First-principles data

formula & case & method & remark & result \\
\hline
bare TiN(100) & reaction MoO2(acac)2 → C10H13MoO6* + H* (by C-H scission, with the H going to the surface's N; MoO2(acac)2 = bis(acetylacetonato)dioxomolybdenum), 1.78 nm² cell & optB88-vdW//r2SCAN+rVV10 & not checked against measurements & reaction energy to the adsorbed products, relative to the separated reactants -4.23 eV \\
hydroxylated monoclinic HfO₂(1̄11) slab with a terminal OH density of 2.3 nm⁻² and a bridging OH density of 2.3 nm⁻² & reaction [C4H9S]* + MoO2Cl2 → Cl* + [C4H9S]MoO2Cl at a full inhibitor layer of butanethiol (bound by BuSH + OH* → C4H9S* + H2O; 3.8 per nm²), 1.31 nm² cell & rev-vdW-DF2//r2SCAN+rVV10 & not checked against measurements & E(separated products) − E(separated reactants) 0.41 eV \\
amorphous SiO₂ with adsorbed O-Co(CO)₂* (OH density 4.1 per nm²) from the reaction of CpCo(CO)2 with O-H* that releases cyclopentadiene & reaction Co(CO)2* + H2 → Co(CO)(H2)* + CO, 1.45 nm² cell & HSE06-D3(BJ)//r2SCAN+rVV10 & not checked against measurements; one patch of a glass that a learned potential made; the precursor's own reaction is doubtful; the slab has a lower form & reaction energy to the adsorbed products, relative to the separated reactants 0.92 eV; E(separated products) − E(separated reactants) 1.17 eV; desorption energy of the gaseous by-product 0.25 eV \\